Calculated properties

Q: What does HSE06 on r2SCAN+rVV10 geometries give for polar orthorhombic (Pca21) HfO2 with Ti on 12.5% of the cation sites ((111) film at 0% biaxial strain, one quasi-random Hf28Ti4O64 cell, lowest unconstrained path found for polarization reversal in 32 formula units) (remark: the saddle is unconfirmed)?
A: The computed energy band gap (at the transition state) is 5.08 eV.

Task: estimate the HSE06 on r2SCAN+rVV10 geometries result for Mg and Zr co-doped wurtzite AlN (16.7% and 16.7% of cation sites, respectively) ((0001)-oriented film at +1% epitaxial strain, biaxial, one Al₃₂Mg₈Zr₈N₄₈ special quasirandom structure, uniform switching through the hexagonal layered (h-BN-type) phase).
Answer: computed energy band gap (at the transition state) 1.66 eV

Q: What does HSE06 on r2SCAN+rVV10 geometries give for As-doped wurtzite AlN (4.17% anion substitution) (no applied stress, Al₄₈N₄₆As₂ supercell, polarity inversion in 48 f.u. via the lowest-energy unconstrained route found)?
A: The computed energy band gap (at the transition state) is 4.00 eV.

Q: What does HSE06 on r2SCAN+rVV10 geometries give for Sc,W co-doped antipolar orthorhombic Pbca ZrO₂ with 12.5% Sc and 6.25% W on the cation sites (0 GPa, Zr₂₆Sc₄W₂O₆₄ quasirandom supercell, single configuration) (remark: not checked against measurements)?
A: The computed energy band gap (counting any defect levels) is 3.75 eV.

Task: estimate the PBEsol result for HfO₂ in the tetragonal P42/nmc structure with Tb replacing 12.5% of the cations, charge-balanced by vacancies on 3.12% of the O sites (0 GPa, Hf₂₈Tb₄O₆₂ quasirandom supercell, single configuration) (remark: not checked against measurements; the tetragonal cell is distorted, and is tetragonal only on average; 4f levels left out).
Answer: computed energy band gap (counting any defect levels) 4.26 eV

Q: What does HSE06 on r2SCAN+rVV10 geometries give for ZrO₂ in the polar orthorhombic Pca2_1 phase ((011) film, biaxial strain ε = -1%, uniform switching, tetragonal pathway)?
A: The computed energy band gap (at the transition state) is 5.84 eV.

Q: What does r²SCAN give for polar orthorhombic (Pca21) Hf0.5Zr0.5O2 with Mg on 6.25% of the cation sites and Ta on 12.5% of the cation sites (stress-free, one quasi-random Hf13Zr13Ta4Mg2O64 cell) (remark: not checked against measurements)?
A: The computed energy band gap (counting any defect levels) is 3.99 eV.

Task: estimate the HSE06 on r2SCAN+rVV10 geometries result for polar o-ZrO₂ with 3.12% of the cations replaced by Zn and 1.56% of the O sites left vacant as compensation (ε = +2% (biaxial), (111) film, Zr₃₁ZnO₆₃ SQS supercell, uniform P reversal along the tetragonal-mediated path).
Answer: computed energy band gap (at the transition state) 5.36 eV